Computed values

Si2N2O in Cmc21, F on O's site next to F on O's site, charge -1, spin 1/2, about Cs symmetry, nucleus: N with 3 Si at 1.72 to 1.77 Å, 1.77 Å from the atom with the most spin, mean of 2 alike by HSE06 (remark: this charge is never the stable one) → l = 1 component of the spin population in the atom's PAW sphere 0.018 electrons
wurtzite GaN in P63mc, N self-interstitial adjacent to Fe at the Ga position, charge -1, spin 3/2, about Cs symmetry, nucleus: N with 1 N at 1.39 Å, 2 Ga at 1.86 to 2.03 Å and 1 Fe at 1.91 Å, part of the defect, 1.91 Å from the atom with the most spin, mean of 2 alike by HSE06 → l = 1 component of the spin population in the atom's PAW sphere -0.106 electrons
theta-Al2O3, F at the O position adjacent to F at the O position, charge -1, spin 1/2, on the O site with 3 Al at a mean 1.83 Å and the O site with 3 Al at a mean 1.79 Å, about C1 symmetry, nucleus: O with 4 Al at 1.79 to 2.04 Å, 3.08 Å from the atom with the most spin by HSE06 → l = 1 component of the spin population in the atom's PAW sphere 0.024 electrons
wurtzite AlN in P63mc, Li at the Al position adjacent to Be at the Al position, charge -1, spin 1, about C1 symmetry, nucleus: N with 1 Be at 1.78 Å, 2 Al at 1.89 to 1.91 Å and 1 Li at 2.18 Å, with the most spin by HSE06 → l = 1 component of the spin population in the atom's PAW sphere 0.507 electrons